DFT results

In3GaTeSeS2 in Pm by r2SCAN+D3(BJ) → computed E_g 1.40 eV